Computed values

| compound | symmetry | case | theory | remark | result |
|---|---|---|---|---|---|
| reaction Ru(C2H5)Cp(CO)2* → Ru(C2H5)(CO)2* + (Cp)* on Ru(0001) precovered with 7.5 NH per nm² | - | 1.59 nm² of surface per periodic cell | harmonic transition-state theory on r²SCAN+rVV10//rev-vdW-DF2 | the same calculation in rev-vdW-DF2 missed its lab check on clean surfaces' barriers; may be too fast, as any rise to the separated fragments isn't counted | log10(kf/s⁻¹) at 200 °C -5.5; log10(kf/s⁻¹) at 300 °C -1.9; log10(kf/s⁻¹) at 400 °C 0.6; log10 of the probability of reaction per impinging gas molecule at 300 °C, provided the layer does not block it -0.3 |
| ordered Hf0.5Zr0.5O2 | Pc, #7 | Zr monovacancy, polar orthorhombic phase, Hf and Zr in alternate (001) planes, charge -3, spin 1/2, about C1 symmetry, nucleus: Hf with 7 O at 2.01 to 2.31 Å, 4.17 Å from the atom with the most spin | DD-PBE0 on HSE06 geometries | this charge is never the stable one | Voronoi atomic spin population ρ 0.007 electrons |
| amorphous InGaZnO4 of low density (5.53 g/cm³) | - | O atom (bonded to 3 In and 1 Zn; 2.78 Å from the defect) at interstitial H (charge +1; as a hydroxyl; nearest metals In at 2.6 Å, Zn at 2.7 Å, In at 2.8 Å, Ga at 3.0 Å and In at 3.1 Å) | HSE06 on r²SCAN geometries | such values missed their lab check; a learned potential made the glass | nuclear quadrupole coupling constant C_Q of ¹⁷O 2.03 MHz |
| beta-gallium oxide | - | Ga monovacancy, Ga site with O coordination number 4 and average bond distance 1.84 Å, supercell moment 2 μB for charge -1, 1 μB for charge -2, metastable atomic arrangement for charge -2 | HSE06 | one charge is never the lowest (negative U) | total mass-weighted distortion ΔQ (-1/-2) 2.52 amu^½ Å; max. atomic displacement, -1/-2 0.20 Å |